Calculated properties

| Compound | Space group | Method | Calculated lowest direct band-gap energy E_dir [eV] |
|---|---|---|---|
| Li2Co3SbO8 | R-3m, rhombohedral | hybrid DFT (HSE06) | 3.801 |